{"compound": "arsenic triiodide (AsI3)", "space_group": "P-31m, no. 162", "method": "LDA", "single-crystal elastic constant C33 [GPa]": 20.16, "single-crystal elastic constant C44 [GPa]": 2.01, "Hill-averaged Poisson ratio": 0.297, "isotropic aggregate VP [km/s]": 2.058, "speed of sound (shear waves, polycrystal) [km/s]": 1.106, "Debye temperature from elastic constants [K]": 111.8}